Simulation summary

compound & space group & case & theory & remark & result \\
\hline
Ca4ZnIn & P4/mmm & - & optB88-vdW & - & electronic density of states near the Fermi level (within about 0.2 eV) 0.765 states/eV per atom \\
KScHf2O6 & Imm2 & - & r2SCAN meta-GGA & - & directionally averaged hole effective mass (harmonic mean) 1.127 mₑ \\
monoclinic Sc$_{2}$SiGeO$_{7}$ & Cm, no. 8 & - & DFT (PBEsol) & - & enthalpy of formation -2.92 eV atom⁻¹ \\
orthorhombic ordered PbSe$_{0.25}$Te$_{0.75}$ & Cmmm, no. 65 & - & DFT (PBEsol) & - & enthalpy of formation -0.41 eV atom⁻¹ \\
orthorhombic FrCs$_{3}$Br$_{4}$Cl$_{4}$ & Amm2, no. 38 & - & B3PW91 & doubtful: it includes the strain energy of another functional's geometry & E$_{mix}$ (ref. FrBrCl and CsBrCl, both C2/m) 0.052 meV per atom \\
orthorhombic MoRh & Cmmm, no. 65 & - & PBEsol+DMFT & - & largest local d moment surviving at long times in the paramagnet 0.102 Bohr magnetons; maximum equal-time d-shell moment 1.782 Bohr magnetons; quasiparticle mass enhancement 1/Z 1.147 \\
Al2BiSbTe4 & P2/m & at 3 GPa & DFT-LDA & without LO-TO splitting & top zone-centre optical mode 270 1/cm \\
rhombohedral NaLaLi$_{2}$Cl$_{6}$ & R3, no. 146 & - & PET-OMAD-S (machine-learned potential) & - & C$_{44}$ 19.27 GPa; frequency of the highest optical mode at Γ in the computed cell 287.6 1/cm; isotropic Poisson ratio (VRH) 0.223; polycrystalline longitudinal elastic wave velocity v$_{l}$ 4.232 km s⁻¹; transverse acoustic velocity v$_{T}$ in polycrystalline form 2.527 km s⁻¹; Debye temperature Θ$_{D}$ from the average sound velocity 292.5 K \\